Simulation summary

compound & symmetry & functional & result \\
\hline
C8H8O4Zn & P-1 & r2SCAN+rVV10 & 2p-projected electron count per O site in the occupied bands 4.8; mean energy of the filled oxygen 2p states measured from the valence band edge -3.56 eV \\
Sr$_2$YRh$_4$Sb$_3$ & #115 & DFT-r2SCAN & 4d-projected electron count per Y site in the occupied bands 2.2; occupied Y 4d band centre relative to E$_F$ -2.63 eV; 4d-projected electron count per Rh site in the occupied bands 8.6; occupied Rh 4d band centre relative to E$_F$ -2.45 eV; 5s-projected electron count per Sb site in the occupied bands 1.6; occupied Sb 5s band centre relative to E$_F$ -10.18 eV \\
monoclinic RuP$_4$ & - & DFT-r2SCAN & 4d-projected electron count per Ru site in the occupied bands 7.4; mean energy of the filled ruthenium 4d states measured from the valence band edge -2.37 eV; 3p-projected electron count per P site in the occupied bands 3.3; mean energy of the filled phosphorus 3p states measured from the valence band edge -4.61 eV \\
Ti$_3$RhP$_2$ & #115 & DFT-r2SCAN & 3d-projected electron count per Ti site in the occupied bands 3.0; occupied Ti 3d band centre relative to E$_F$ -2.41 eV; 4d-projected electron count per Rh site in the occupied bands 8.3; occupied Rh 4d band centre relative to E$_F$ -3.85 eV; 3p-projected electron count per P site in the occupied bands 3.9; occupied P 3p band centre relative to E$_F$ -4.76 eV \\
HfFeGe & #62 & DFT-r2SCAN & 4p-projected electron count per Ge site in the occupied bands 3.2; occupied Ge 4p band centre relative to E$_F$ -3.76 eV \\
C$_{14}$H$_9$CuN$_6$S & #2 & r2SCAN+rVV10 & 3d-projected electron count per Cu site in the occupied bands 9.7; mean energy of the filled copper 3d states measured from the valence band edge -1.48 eV; 2p-projected electron count per C site in the occupied bands 2.4; mean energy of the filled carbon 2p states measured from the valence band edge -6.17 eV; 2p-projected electron count per N site in the occupied bands 3.4; mean energy of the filled nitrogen 2p states measured from the valence band edge -4.99 eV \\
BaIr$_4$In$_6$ & #121 & DFT-r2SCAN & 5p-projected electron count per In site in the occupied bands 1.9; occupied In 5p band centre relative to E$_F$ -2.98 eV \\
Th$_2$IrAs$_2$ & #194 & DFT-r2SCAN & 4s-projected electron count per As site in the occupied bands 1.4; occupied As 4s band centre relative to E$_F$ -11.28 eV; 4p-projected electron count per As site in the occupied bands 3.6; occupied As 4p band centre relative to E$_F$ -3.37 eV \\
InSe$_3$ & #1 & r2SCAN+rVV10 & 5s-projected electron count per In site in the occupied bands 1.1; mean energy of the filled indium 5s states measured from the valence band edge -6.30 eV; 5p-projected electron count per In site in the occupied bands 1.6; 4p-projected electron count per Se site in the occupied bands 4.3; mean energy of the filled selenium 4p states measured from the valence band edge -3.22 eV \\
Ba$_5$InSe$_6$ & #12 & r2SCAN+rVV10 & 5p-projected electron count per Ba site in the occupied bands 6.0; mean energy of the filled barium 5p states measured from the valence band edge -12.98 eV; 5s-projected electron count per In site in the occupied bands 1.5; mean energy of the filled indium 5s states measured from the valence band edge -3.95 eV; 5p-projected electron count per In site in the occupied bands 1.4; 4p-projected electron count per Se site in the occupied bands 5.3 \\
Fe$_3$Ni$_5$ & #65 & DFT-r2SCAN & 3d-projected electron count per Fe site in the occupied bands 6.7; occupied Fe 3d band centre relative to E$_F$ -3.29 eV; 3d-projected electron count per Ni site in the occupied bands 8.8; occupied Ni 3d band centre relative to E$_F$ -2.46 eV \\
Ca3PuTe4 & P4/mmm & r2SCAN+rVV10 & 6d-projected electron count per Pu site in the occupied bands 2.1; 5f-projected electron count per Pu site in the occupied bands 5.7; occupied Pu 5f band centre relative to E$_F$ -0.63 eV; 5s-projected electron count per Te site in the occupied bands 1.7; occupied Te 5s band centre relative to E$_F$ -11.98 eV; 5p-projected electron count per Te site in the occupied bands 5.1 \\